DFT (r2SCAN) gives the vacancy–vacancy complex (v_{O}–v_{O}) in ordered Hf₀.₅Zr₀.₅O₂ (Pc) (on the O site with 2 Hf + 2 Zr neighbours at a mean 2.19 Å and the O site with 2 Hf + 2 Zr neighbours at a mean 2.19 Å, net spin 1 μB at charge -1 and 0 μB at charge -2, metastable configuration at charge -2) (remark: one charge is never the lowest (negative U); such values missed their lab check) a relaxation energy (charge -1, from the geometry of charge -2) of 0.61 eV, a Huang Rhys factor (charge -1, from the geometry of charge -2) of 16, an effective phonon energy (charge -1, along the -1/-2 configuration coordinate) of 26 meV, a relaxation energy (charge -2, from the geometry of charge -1) of 0.53 eV, a Huang Rhys factor (charge -2, from the geometry of charge -1) of 13 and an effective phonon energy (charge -2, along the -1/-2 configuration coordinate) of 25 meV.
r2SCAN+rVV10 predicts that a shorted capacitor of wurtzite Al0.67Sc0.33N (0001) between W(110) electrodes (8 cation planes thick, ordered alloy with zigzag chains of the rarer cation, bcc W strained to fit the film, abrupt single-domain model, with 2/3 N added for each outermost cation at its top interface, polarized away from the top interface, at the interface that the polarization points toward) (remark: not checked against measurements; an electrode reconstructed) has an areal density of contacts from the film's N to the electrode's W of 1.2 per nm², a shortest length of contacts from the film's N to the electrode's W of 2.67 Å, a mean length of contacts from the film's N to the electrode's W of 2.67 Å, an areal density of contacts from the film's Al to the electrode's W of 19.3 per nm², a shortest length of contacts from the film's Al to the electrode's W of 2.74 Å and a mean length of contacts from the film's Al to the electrode's W of 3.03 Å.
RPBE gives a single Pt adatom on Pt(111) with a quarter monolayer of I (remark: the same calculation in r2SCAN+rVV10 missed its lab check on metal adatoms; the adatom is metastable, as it's lower once it enters or rearranges the surface; the added element's arrangement is assumed) an adsorption energy from the free atom (negative if bound) of -4.494 eV.
r2SCAN-D4//ωB97X-D3(BJ) gives the reactant complex of the gas-phase ligand exchange MoF5 + SiH(CH3)3 → MoHF4 + SiF(CH3)3 (doublet) (remark: not checked against measurements) an enthalpy at 298 K relative to the separated reactants of -54.8 kJ/mol.
r2SCAN + T-matrix and Boltzmann transport predicts that Co on B's site in BN (F-43m) (neutral, 2 unpaired electrons, 1e20 defects/cm³) (remark: this method missed its lab check; leaves out scattering by the defect's spin or reorientation; rough, as its electronic state depends on the k-points; the force constants are rough) has a reduction of the lattice thermal conductivity at 300 K of 65 % and an added thermal resistivity at 300 K of 2.3 m K/kW.
ωB97M-V/C-PCM//B3LYP-D4 predicts that the aqueous-phase reaction between Cl₂ and SiH(OSiH₃)₃ forming HCl and SiCl(OSiH₃)₃ (pure water as a continuum only, non-dissociated solutes at 1 mol/L) (remark: checked against only a few measurements) has a Gibbs energy of reaction at 25 °C of -287.5 kJ/mol.
LAK with a full core hole on r2SCAN geometries predicts that an O atom (neighbours In at 2.12 Å (which has 5 O), In at 2.17 Å (5 O), In at 2.22 Å (6 O)) in amorphous indium-zinc oxide (5:1 In:Zn) (pristine structure from quench run 6, 1 eV line broadening, absolute energy scale set by the measured peak of ZnO) (remark: such values missed their lab check; a learned potential made the glass) has an onset of the O K-edge absorption (where the cross-section reaches 0.25 Mb) of 531.32 eV, a centroid of the O K-edge absorption (over 528 to 548 eV) of 537.84 eV, a peak energy of the O K-edge absorption (1st of 2 peaks) of 533.1 eV and a peak energy of the O K-edge absorption (2nd of 2 peaks) of 539.2 eV.
r2SCAN+rVV10 gives the reaction Si-H* + SiH3(NiPr2) → Si-NiPr2* + SiH4 (ligand's swap with surface hydrogen) on dimerized silicon (100)-(2×1) with one Si–H bond per dimer atom (simulation box cross-sectional area: 1.18 nm2) a change in the cell's outward dipole (at the transition state, from the surface before the step) of 0.23 e Å, a Hirshfeld charge of the reacting H atom (at the transition state) of -0.11 e, a Hirshfeld charge of the reacting N atom (at the transition state) of -0.10 e and a change in the cell's outward dipole (after the step, with any gaseous product gone, from the surface before the step) of 0.34 e Å.
LAK on r2SCAN+rVV10 geometries gives 2H-MoTe2 (P63/mmc) with V on 2% of the Mo sites (2.6×10²⁰ cm⁻³) (bulk layered crystal, periodic array of neutral dopants, at the undoped r2SCAN+rVV10 lattice, no spin-orbit coupling) (remark: not checked against measurements) a shift of the valence band edge on doping (aligned at the host's cores) of 0.043 eV, a spectral weight kept by the valence band edge of 85 %, a share of the valence band edge on V of 4.8 %, a spin splitting of the valence band edge (minority minus majority) of 0.040 eV, a shift of the conduction band edge on doping (aligned at the host's cores) of 0.013 eV and a spectral weight kept by the conduction band edge of 99 %.
BEEF-vdW on rescaled rev-vdW-DF2 geometries gives interstitial N in the subsurface of ferromagnetic Ni(111) (2.1 N nm⁻², minimum-energy site for 2.15 Å ≤ depth ≤ 4.3 Å) (remark: the same calculation in rev-vdW-DF2 missed its lab check on pure metals) an absorption energy (N taken from gaseous NH3 minus 3/2 H2, negative if exothermic) of 1.86 eV and an energy relative to N on the surface of 1.02 eV.
HSE06-D3(BJ)//r2SCAN+rVV10 with a ωB97M-V cluster correction predicts that the reaction O-InMe2* + H2O2 → O-InMe(OMe)* + H2O (oxidant's insertion; following O-H* + InMe3 → O-InMe2* + CH4; the grafted In is bonded to one O and one OH of the surface) on α-cristobalite SiO2(101) with 4.9 single silanols per nm² (1.63 nm² cell) (remark: not checked against measurements) has an adsorption energy before reaction (negative if bound) of -0.86 eV.
RPBE at r2SCAN's lattice predicts that C on N's site in wurtzite AlN (P63mc) (charge +4, Cs symmetry, local vibrational mode: the only one, mainly a stretch of N-C) has a harmonic wavenumber of 1383 cm-1.
r2SCAN + T-matrix and Boltzmann transport gives C on N's site in wurtzite InN (P63mc) (neutral, 1 unpaired electron, 1e20 defects/cm³) (remark: this method missed its lab check; leaves out scattering by the defect's spin or reorientation; rough, as its electronic state depends on the k-points; sensitive to a small gap between the defect's levels) a mean phonon-defect scattering rate from the force-constant change alone (0.5 THz) of 0.13 ns⁻¹, a mean phonon-defect scattering rate from the force-constant change alone (1 THz) of 2.3 ns⁻¹, a mean phonon-defect scattering rate from the force-constant change alone (1.5 THz) of 16 ns⁻¹, a mean phonon-defect scattering rate from the force-constant change alone (2 THz) of 50 ns⁻¹, a mean phonon-defect scattering rate from the force-constant change alone (3 THz) of 25 ns⁻¹ and a mean phonon-defect scattering rate from the force-constant change alone (4 THz) of 19 ns⁻¹.
PBEsol on HSE06 geometries predicts that the zinc–vacancy complex (Zn_{Ga}–v_{O}) in β-gallium oxide (charge 0, spin 1/2, on the O site with 3 Ga at a mean 1.91 Å and the Ga site with 6 O at a mean 2.00 Å, about C1 symmetry, nucleus: Ga with 3 O at 1.84 to 1.88 Å, with the most spin) (remark: this charge is never the stable one) has a quadrupole coupling eQVzz/h of ⁶⁹Ga of 26.4 MHz and a net spin on the atom (in its Voronoi cell) of 0.374 electrons.
HSE06 on r2SCAN geometries predicts that bulk AlAs (F-43m) in which 3.12% of the arsenic sites are occupied by oxygen (impurity density 6.8×10²⁰ cm⁻³) (ordered doping, neutral 3m-symmetry centers, lattice parameters constrained to undoped r2SCAN values, excluding spin-orbit coupling) (remark: not checked against measurements) has a computed mean energy of the majority-spin impurity band in the gap (above the valence band edge) of 1.04 eV, a computed bottom of the majority-spin impurity band in the gap (above the valence band edge) of 0.78 eV, a computed top of the majority-spin impurity band in the gap (above the valence band edge) of 1.10 eV, a filling of the majority-spin impurity band in the gap of 100 %, a share on O of the majority-spin impurity band in the gap of 11 % and a share on O's neighbors of the majority-spin impurity band in the gap of 35 %.
hybrid DFT (HSE06) predicts that a near-interface V_Ge at SiO₂/relaxed Si₀.₂₅Ge₀.₇₅(001) (2.1 angstroms inside the Si₀.₂₅Ge₀.₇₅ from interface 2, at a site with 2 Ge and 2 Si bonds) (remark: one site in one model; one charge is only metastable; not converged with the cell's size; this method missed its lab check) has a transition level above valence band of Si0.25Ge0.75 (+1/0) of -0.27 eV, a transition level below conduction band of Si0.25Ge0.75 (+1/0) of 1.10 eV, a transition level above valence band of amorphous SiO2 (+1/0) of 4.11 eV and a transition level below conduction band of amorphous SiO2 (+1/0) of 3.37 eV.
rev-vdW-DF2 predicts that an ordered monolayer of the alkyne C6H10 (R-C≡CH → RCC* + ½ H2, R = butyl) on bare Ta(110) surface (3.72 molecules/nm², 2 per cell) has a number of gauche bonds in the tails of 0 per cell, a mean number of bonds to the surface of 6 per molecule and a mean bond length from the molecule's C to the surface's Ta of 2.23 Å.
HISS gives zirconium-site gold in monoclinic zirconia (P2₁/c) (total magnetic moment 0 μB for q = +1 and 1 μB for q = 0) (remark: one charge is never the lowest (negative U)) a mass-weighted displacement ΔQ between the charge states (+1/0) of 4.24 amu^½ Å and a largest displacement of an atom between the charge states (+1/0) of 0.72 Å.
PBE0-D3(BJ) on r2SCAN+rVV10 geometries gives one Ar atom in amorphous La₂Si₂O₇ network (at the minimum-energy site of one simulation cell, centre 2.22 Å from the closest atom of the guest-free glass, closest contact Ar···O = 2.84 Å) (remark: not checked against measurements; a learned potential made the glass; bonds of the glass change) a solution energy (from the free gas, negative if bound) of 0.54 eV.
hybrid DFT (HSE06) gives Sn on Hf's site in HfSiO4 (I41/amd) (charge +1, spin 1/2, about C1 symmetry, nucleus: O with 1 Si at 1.66 Å and 2 Hf at 2.20 to 2.27 Å, 2.35 Å from the atom with the most spin) a net p spin on the atom (in its PAW sphere) of 0.276 electrons.
HSE06 on r2SCAN geometries predicts that cubic SrTiO3 (Pm-3m) with Cl on 4.17% of the O sites (2.1×10²¹ cm⁻³) (periodic array of neutral dopants, at the undoped r2SCAN lattice, no spin-orbit coupling) (remark: this method missed its lab check; forms that distort the whole host were lower; the Fermi level is uncertain) has a Fermi level above the valence band edge of 3.589 eV.
ωB97M-V//r2SCAN+rVV10 predicts that the reaction NH3(g) + CH3* → NH2* + CH4(g) (exchange with a surface group; the molecule's H atom bonds to the surface group's C atom, and the rest of the molecule stays on the surface) at a surface Ga atom on otherwise clean GaN(10-10) with one Sc placed in the nearest top site of like kind that is not bonded to the site (co-adsorbed H on an adjacent N, slab supercell with 1.32 nm² surface area per side) (remark: not checked against measurements) has an adsorption energy before reaction (negative if bound) of -1.57 eV, a reaction energy (from the separated reactants to the separated products) of -1.16 eV, a reaction energy (from the separated reactants to the adsorbed products, before desorption) of -1.55 eV and a desorption energy of the gaseous product of 0.40 eV.
PBEsol on r2SCAN geometries gives vacancy-mediated migration of copper in dinickel silicide (Pnma) (substitutional on the Ni site, paired with a Ni vacancy, b < a < c setting) (remark: the same calculation in r2SCAN missed its lab check) an activation energy of diffusion at a fixed vacancy concentration of 1.18 eV.
HSE06 on r2SCAN geometries gives a Ga atom (bonded to 4 O; to 5 O without the defect; 2.61 Å from the defect) at interstitial H (charge -1; as H on metal; nearest metals Ga at 1.5 Å, Ga at 2.6 Å, Ga at 2.8 Å, Ga at 3.1 Å and Zn at 3.1 Å) in amorphous gallium-zinc oxide (2:1 Ga:Zn) (remark: such values missed their lab check; a learned potential made the glass; usually not the lowest form at this charge; includes a lasting rearrangement of the glass) a quadrupole coupling C_Q of ⁷¹Ga of -18.0 MHz.